formula & space group & system & functional & remark & result \\
\hline
ScF$_3$(100) at its fivefold site & - & reaction Sc(TMEDA)* + 3 F* → Sc vacancy + ScF3(TMEDA)(g) (TMEDA = tetramethylethylenediamine) at a top Sc atom (originally bonded to 5 F), lateral cell area of 1.62 nm² & RPBE//r2SCAN+rVV10 & not checked against measurements; the vacancy's form may be peculiar to r2SCAN+rVV10 & etch product desorption energy 3.14 eV \\
interstitial atom of H sitting inside the free-standing InSe monolayer & - & - & HSE06 & one charge is never the lowest in HSE06 (negative U); such values missed their lab check & ε(+/0) − E$_v$ 1.76 eV; E$_c$ − ε(+/0) 0.51 eV; position of the +1/0 defect transition level relative to E$_{vac}$ -4.68 eV; ε(0/−) − E$_v$ 1.44 eV; E$_c$ − ε(0/−) 0.83 eV; position of the 0/-1 defect transition level relative to E$_{vac}$ -5.00 eV \\
amorphous InGaZnO4 & - & O atom (bonded to 3 Ga; 3.66 Å from the defect) at an O vacancy holding one H (charge +1; as H on metal; the missing O was bonded to 1 In, 2 Ga and 1 Zn; nearest metals Ga at 1.8 Å, Zn at 2.1 Å, In at 2.3 Å, Ga at 2.3 Å and Ga at 3.4 Å) & HSE06 on r2SCAN geometries & such values missed their lab check; a learned potential made the glass & NQCC C_Q for ¹⁷O 5.16 MHz \\
m-ZrO$_2$ (010) slab in vacuum (P21/c, 6 cation layers) & - & 2 F in place of one O, substitution density 1 per 27 Å² on each surface & r2SCAN+rVV10 & not checked against measurements & surface stress f$_{xx}$ (x along the 5.13 Å cell edge, tensile > 0) 0.82 N/m; surface stress component perpendicular to the 5.13 Å axis (positive in tension) 1.14 N/m; shear surface stress abs(f$_{12}$) (axis 1 along the 5.13 Å lattice vector) 1.55 N/m \\
reaction Ni(CH3CH(CH3)NC(CH3)NC(CH3)CH3)* → Ni* + CH3CH(CH3)NC(CH3)NC(CH3)CH3* on Ni-terminated δ-Ni2Si(100) (axes b < a < c) & - & - & rev-vdW-DF2 & - & Ni–N distance in the transition state, breaking bond 2.71 Å; magnitude of the TS imaginary frequency with the slab atoms held fixed 48 cm⁻¹; net charge on the adsorbate at the saddle point (Bader partitioning) -0.37 e; ZPE correction to the forward barrier 0.00 eV \\
Ta(110) with Ge in a quarter of its top layer & - & - & PBEsol & the clean slab's structure differs between functionals; the added element's arrangement is assumed & E$_{vac}$ − E$_F$ 4.36 eV \\
RuAl(110) (clean surface) & - & surface Al atom (bonded to 6 Ru and 4 Al, and to Cl of the adsorbate; level with the adsorbate-free surface's top heavy atom) beside reacted SiH3Cl (split into SiH (on Ru), 2 × H (on Ru) and Cl (on Al and Ru)), areal coverage of 1.00 per square nanometer & RPBE ΔSCF on r2SCAN+rVV10 geometries & its lab check passed, but had no case like this; its calibration, in a metal, may not carry over; other products may be lower & Al 2p3/2 BE (vs. E$_F$, one-point calibration to experiment) 72.67 eV \\
phosphosilicate glass with one P to eight Si (modelled as Si32P4O74) & - & one HCl molecule, at one cell's lowest site, centred 2.96 Å from the nearest atom of the undisturbed glass, closest contact H to O 1.76 Å & r2SCAN+rVV10 & not checked against measurements; the glass is a bond-switching model; for the intact gas, which may also react with the glass & incorporation energy relative to the isolated gas species (negative if bound) -0.52 eV; zero-point energy (ZPE) contribution to the energy of solution 0.06 eV \\
freestanding HfO$_2$ membrane with (111) faces and 8 cation layers, derived from the polar oIII polymorph (Pca2_1) & - & polar c axis, coverage of 4 H$_2$O per 45 Å² on each face & PBEsol on r2SCAN+rVV10 geometries & not checked against measurements; some molecules are loosely bound and turn easily; sensitive to the arrangement of H & vacuum level offset ΔE$_{vac}$ (positive polar face minus negative polar face) -2.82 eV \\
gas-phase reaction BH2OCH(CH2N(CH3)2)(CH3) → CH3N(CH3)CH2CHCH2 + BH2OH & - & - & r2SCAN+rVV10//PBE0-D3(BJ) & not checked against measurements & enthalpy of reaction at 298 K 123.4 kJ/mol \\
a 3-atom Rh cluster on W(110) & - & lowest heaped or upright form & r2SCAN+rVV10 & - & min. d(Rh–Rh), intracluster 2.48 Å; shortest bond length to surface W 2.46 Å; total Bader charge of the cluster -1.22 e; cluster-projected net spin moment, Hirshfeld scheme 1.7 μB; E$_{adh}$ (vs. isolated cluster at its as-adsorbed geometry, positive if bound) 10.13 eV \\
polar orthorhombic (Pca21) HfO2 with Ba on 3.12% of the cation sites and compensating vacancies on 1.56% of the O sites & - & (001) film at -3% biaxial strain, one quasi-random Hf31BaO63 cell & LDA & not checked against measurements & lattice parameter a 5.046 Å; b 4.829 Å; c-axis lattice parameter 5.133 Å \\
(0001)-oriented wurtzite-type AlN between B-terminated ZrB$_2$(0001) electrodes at zero bias & - & 8 cation planes thick, AlB2-type ZrB2 strained to fit the film, abrupt single-domain model, at the interface that the polarization points toward & r2SCAN+rVV10 & not checked against measurements & Al(film)–B(electrode) contacts per unit interface area 12.0 per nm²; shortest distance from a film aluminum atom to an electrode boron atom 2.22 Å; mean contact distance d(Al_film–B_electrode) 2.22 Å \\
180° domain wall on (110) in ferroelectric orthorhombic Pca2_1 Hf$_{0.5}$Zr$_{0.5}$O$_2$ with N substituted for O at the wall & - & with the tetragonal pattern reversed and the polar layers in register, cations ordered in planes that alternate along c, charge -1, defect at (0.25, 0.75, 0.25) of the non-polar parent's cell, 3-fold O site, one defect per 74 Å² of wall, wall moving with oxygen crossing the cation plane & r2SCAN on r2SCAN+rVV10 geometries & not checked against measurements; depends on the cell's width & DW migration barrier, defect-free, same wall area 0.262 eV \\
dissociation step *CCHC → *CHC + *C on the (211) facet of Rh & - & - & rev-vdW-DF2 & - & C–C distance at the transition state (breaking bond) 1.80 Å; magnitude of the TS imaginary frequency with the slab atoms held fixed 344 cm⁻¹; net charge on the adsorbate at the saddle point (Bader partitioning) -0.82 e; ZPE correction to the forward barrier -0.07 eV \\
WSi2 & I4/mmm & C11b structure, under a constant hydrostatic pressure of 4 GPa, in tension along [100], other stresses relaxed, stress and strain counted from the hydrostatic state & r2SCAN & - & true stress at 1% elongation 4.29 GPa; true stress at 2.5% elongation 10.2 GPa; true stress at 5% elongation 19.1 GPa; true stress at 7.5% elongation 26.7 GPa; true stress at 10% elongation 33.2 GPa; true stress at 12.5% elongation 38.8 GPa \\